DFT results

According to r2SCAN, GePa (space group Pnma, #62) has a mean energy of a set of vacancies of 2.06 eV.

At the the study of a defect (r2SCAN+rVV10, against HSE06's band edges, with one trapped carrier's self-interaction removed) level, Al-site Be (BeAl) in Al₈As₆Se₄Zn (space group C222, #21) shows a defect's formation energy in mid-gap, under the growth that favours it of 0.66 eV.